Calculated properties

| Crystal | System | Method | Remark | Initial-state O 1s binding-energy shift (relative to its element's mean in the defect-free film) [eV] | Initial-state O 1s binding-energy shift (relative to the same atom without the defect) [eV] |
|---|---|---|---|---|---|
| a-InGaZnO4 cooled at a rate of 270 × 10¹² K/s | O atom (bonded to 2 In and 1 Ga; 2.39 Å from the defect) at an O vacancy (charge 0; the missing O was bonded to 3 In and 1 Ga; nearest metals In at 1.5 Å, In at 2.1 Å, In at 2.4 Å, Ga at 2.8 Å and In at 3.7 Å) | r2SCAN | not checked against measurements; a learned potential made the glass; with the core hole its sign may differ | 0.43 | 0.20 |